r²SCAN+rVV10 run on GaAs(110) with one OH on each top Ga and one H on each top As, etch step *Ga + *AsH + HF(g) + NH3(g) → *Ga-F + *AsH-H + NH3(g) (HF splitting its H-F bond over Ga and AsH, with NH3 as the proton's relay), 1.35 nm² surface cell (remark: not checked against measurements; the surface is metastable, as it has a lower form) finished: activation barrier (from an intermediate) = 2.08 eV, transition-state energy (relative to the separated reactants) = 0.49 eV